Calculated properties

[Stillinger-Weber (force field)] Cd3HgS2Se2 (space group #160) (remark: without LO-TO splitting): highest zone-center phonon frequency = 363 cm-1